First-principles data

amorphous Al2O3 surface bearing 7.2 OH groups per nm², MoCl5 adsorbed on a full inhibitor layer of octylphosphonic acid (bound by OctPO3H2 → OctPO3H2*; 4.5 per nm²), supercell area of 1.11 nm²
functional: r²SCAN+rVV10
remark: one patch of a glass that a learned potential made; the reference layer relaxed to a lower form; the slab has a lower form
closest approach of the molecule's Mo to any inhibitor H atom: 2.92 Å
Mo height of the precursor above the pristine layer's top heavy atom: 0.5 Å
total Bader charge of the adsorbed molecule: -0.01 e